DFT results

r²SCAN ΔSCF on r²SCAN+rVV10 geometries gives a surface As atom (bonded to 3 Ga, and to Al of the adsorbate; 0.2 Å below the adsorbate-free surface's top heavy atom) beside intact adsorbed AlMe3 on bare GaAs (110) substrate (surface coverage 0.74 nm⁻²) (remark: its lab check passed, but had no case like this) a core-level As 3d5/2 binding-energy shift (relative to the substrate's own line) of 0.23 eV, an initial-state part of the As 3d5/2 shift (relative to the substrate's own line) of 0.05 eV and a final-state (screening) part of the As 3d5/2 shift (relative to the substrate's own line) of 0.18 eV.